Calculated properties

bare Mo(110), octylphosphonic acid adsorbed, 1.54 nm² cell / transition-state theory on optB88-vdW//r2SCAN+rVV10 (remark: not checked against measurements; crowded by its periodic images) / molecular desorption activation energy from the local Arrhenius slope at 250 °C: 2.33 eV / log10 of the molecular desorption rate constant in s⁻¹ at 150 °C: -7.1 / log10 of the molecular desorption rate constant in s⁻¹ at 250 °C: -1.8 / log10 of the molecular desorption rate constant in s⁻¹ at 350 °C: 1.8 / log10 of the molecular desorption rate constant in s⁻¹ at 450 °C: 4.3
diamond cubic Si [Fd3̄m], complex formed by a substitutional Au dopant and O in an interstitial position, charge +1, Cs symmetry, local vibrational mode: the 2nd highest of 2, mostly of atoms other than the defect's O / r2SCAN meta-GGA / ν_harm(¹⁸O) − ν_harm(¹⁶O) for isotopic substitution of the defect O: -1.6 cm^-1
HfO2 [Pca21], C on O's site, charge +1, spin 1/2, on the O site with 4 Hf at a mean 2.18 Å, about C1 symmetry, nucleus: Hf with 6 O at 2.02 to 2.35 Å and 1 C at 2.51 Å, 2.51 Å from the atom with the most spin / PBEsol on HSE06 geometries (remark: the electron may be partly the host's own) / atomic spin population (Voronoi partitioning): 0.039 electrons
amorphous InGaZnO4 of low density (5.24 g/cm³), Zn atom (bonded to 3 O and 1 H; to 4 O without the defect; 1.82 Å from the defect) at an O vacancy holding one H (charge -1; as H on metal; the missing O was bonded to 2 In, 1 Ga and 1 Zn; nearest metals Zn at 1.8 Å, Ga at 1.9 Å, In at 2.0 Å, In at 2.6 Å and In at 3.8 Å) / r2SCAN meta-GGA (remark: not checked against measurements; a learned potential made the glass; it may ionize in a larger cell; metals trap two of the electrons, and in HSE06 such forms are almost never as stable as charge +1; without the cell's charged background, about 0.2 eV higher per unit of positive charge; with the core hole its sign may differ) / initial-state ΔBE(Zn 1s) vs. the Zn mean in the defect-free film: 0.83 eV / initial-state ΔBE(Zn 1s) vs. the same atom without the defect: 0.19 eV
CH₃OH adsorbed on Ru/Si-terminated CsCl-type RuSi(110) / RPBE//rev-vdW-DF2 (remark: the same calculation in rev-vdW-DF2 missed its lab check) / adsorption energy, with more negative values meaning stronger binding: -0.02 eV / formation energy relative to CH₄(g), H₂O(g) and H₂(g): 1.26 eV
the gas-phase dissociative ionization e⁻ + MoCp2Br → MoCpBr⁺ + Cp + 2 e⁻ / PBE0-D3(BJ)//ωB97X-D3(BJ) (remark: not checked against measurements) / thermodynamic threshold (T = 0 K): 10.03 eV
amorphous SiO2 with 4.1 OH per nm², reaction O-H* + MoCl5 → O-MoCl4* + HCl at a full inhibitor layer of butanoic acid (bound by nPrCOOH + OH* → C4H7O2* + H2O; 3.4 per nm²), less one molecule per cell,, 1.45 nm² cell, gas at 10 Pa / transition-state theory on optB88-vdW//r2SCAN+rVV10 (remark: not checked against measurements; an unconfirmed saddle; one patch of a glass that a learned potential made; the slab has a lower form; with estimated vibrations) / activation energy for reaction out of the adsorbed state from the Arrhenius equation at 400 °C: 0.95 eV / base-10 logarithm of the unimolecular rate constant from the adsorbed state in s⁻¹ at 400 °C: 6.1 / log10 of the reactive uptake coefficient at 400 °C: -2.1
HF on the fluorinated rutile TiO₂(110) surface carrying 5.2 terminal and 5.2 bridging F atoms per nm², coverage 0.87 per nm², intact / RPBE-D3//r2SCAN+rVV10 (remark: not checked against measurements; depends on the slab's thickness; the surface is metastable, as it has a lower form) / Ead (negative values indicate attraction to the surface): -0.17 eV
pristine Ru(0001), reaction Hf(NMe2)4 → Hf(NMe2)3* + NMe2* (Hf(NMe2)4 = tetrakis(dimethylamido)hafnium) at a full inhibitor layer of ethanol (bound by EtOH → C2H5O* + ½ H2; 5.7 per nm²), 1.57 nm² cell, gas at 10 Pa / transition-state theory on optB88-vdW//r2SCAN+rVV10 (remark: not checked against measurements; from a constrained structure, not a true saddle; the final products' energy is unknown; the inhibitors move aside, over an unknown barrier; with estimated vibrations) / log10 of the net rate per site in s⁻¹ at 150 °C, ignoring competing reactions: -30.7 / log10 of the net rate per site in s⁻¹ at 250 °C, ignoring competing reactions: -26.1 / log10 of the net rate per site in s⁻¹ at 350 °C, ignoring competing reactions: -22.9
gaseous YCl3(NCMe)⁺, doublet, cation of: (acetonitrile)trichloroyttrium / ωB97X-D3(BJ) / ZPVE: 1.367 eV
4H-SiC, complex formed by N at the C position and O at the C position, 4H polytype, charge +1, on the C site with 4 Si at 1.89 Å, atom: Si with 1 O at 1.83 Å, 2 C at 1.87 Å and 1 Si at 2.41 Å, 1.8 Å from the defect / r2SCAN ΔSCF (remark: such values missed their lab check; the frozen core may make Si's shifts 10 to 20% too large) / Si 2p binding energy shift with respect to the corresponding site in the pristine bulk: 0.94 eV / Si 2p binding energy minus its site-averaged value in the defect-free lattice: 0.96 eV / Si 2p initial-state CLS vs. the equivalent site in defect-free bulk: 1.16 eV / screening contribution to the Si 2p binding-energy shift with respect to the corresponding site in the pristine crystal: -0.22 eV
Ru in place of one Al atom 2.8 Å below the Al-terminated RuAl(100) surface / rev-vdW-DF2 (remark: this method missed its lab check on pure metals; magnetic, but relaxed without spin; reference state: magnetic, but relaxed without spin) / seg. energy (ref. like site at depth 5.8 Å, negative favors this site): 0.04 eV
Hf_Rh defect 3.7 Å below the Rh(100) surface / r2SCAN+rVV10 on rescaled rev-vdW-DF2 geometries (remark: the same calculation in rev-vdW-DF2 missed its lab check on pure metals) / E_f(Hf_Rh) with respect to solid Hf and Rh: -2.42 eV
pristine (100) surface of TiN, reaction [C5H7O2]* + Mo(NtBu)2(NMe2)2 → NMe2* + [C5H7O2]Mo(NtBu)2(NMe2)* (Mo(NtBu)2(NMe2)2 = bis(tert-butylimido)bis(dimethylamido)molybdenum) at a full inhibitor layer of acetylacetone (enol) (bound by Hacac → C5H7O2* + ½ H2; 3.4 per nm²), 1.78 nm² cell, gas at 10 Pa / transition-state theory on rev-vdW-DF2//r2SCAN+rVV10 (remark: not checked against measurements; from a constrained structure, not a true saddle; its electronic state is in doubt; with estimated vibrations) / base-10 logarithm of the unimolecular rate constant from the adsorbed state in s⁻¹ at 250 °C: -43.2
the gas-phase reaction YCp2(SMe) → YCp2 + SMe / a collision-limit estimate on ωB97M(2)//PBE0-D3(BJ) (remark: not checked against measurements) / log10 of the upper-bound first-order rate constant (s⁻¹) in the high-pressure limit at 200 °C: -23.2 / log10 of the upper-bound first-order rate constant (s⁻¹) in the high-pressure limit at 300 °C: -15.9 / log10 of the upper-bound first-order rate constant (s⁻¹) in the high-pressure limit at 400 °C: -10.7
the gas-phase dissociation Ta(tBu)Cl4⁺ → Ta(tBu)Cl3 + Cl⁺ / ωB97M-V//ωB97X-D3(BJ) (remark: not checked against measurements) / dissociation energy D_0: 8.40 eV